First-principles data

a-In–Ga–Zn–O with cation ratio In:Ga:Zn = 5:1:6, Zn atom (bonded to 4 O; 3.81 Å from the defect) at an O vacancy holding one H (charge -1; as H on metal; the missing O was bonded to 2 In and 2 Zn; nearest metals Zn at 1.9 Å, In at 2.1 Å, In at 2.1 Å, Zn at 2.5 Å and In at 3.2 Å); r2SCAN meta-GGA (remark: such values missed their lab check; a learned potential made the glass; it may ionize in a larger cell; metals trap two of the electrons, and in HSE06 such forms are almost never as stable as charge +1; the sign means little, as η is near 1); quadrupole coupling C_Q of ⁶⁷Zn: -22.2 MHz; field-gradient asymmetry η: 1
[1-10] asymmetric tilt Σ3 (22-1)/(001) GB of C (diamond structure); DFT (PBEsol) (remark: not checked against measurements; a lower structure may exist); grain boundary energy: 3.466 J/m²
rhombohedral B13C2, at the r2SCAN equilibrium geometry; LAK; product ρλ of resistivity and mean free path (constant mean free path, along a): 23.1 ×10⁻¹⁶ Ω m²; product ρλ of resistivity and mean free path (constant mean free path, along c): 12.8 ×10⁻¹⁶ Ω m²; product ρλ of resistivity and mean free path (constant mean free path, from the conductivity's mean over directions): 18.2 ×10⁻¹⁶ Ω m²
aqueous-phase complex formation equilibrium [Cr(H2O)6]³⁺ + NO3⁻ ⇄ [Cr(NO3)(H2O)5]²⁺ + H2O, ligand, in any protonation state: nitrate; ωB97M-V/SMD//B3LYP-D4 with no outer waters (remark: this method missed its lab check; the method's mean absolute error on like measurements is 8.1 log units); log10 of the binding constant at 25 °C: 3.7; standard Gibbs energy of reaction at 25 °C: -21.4 kJ/mol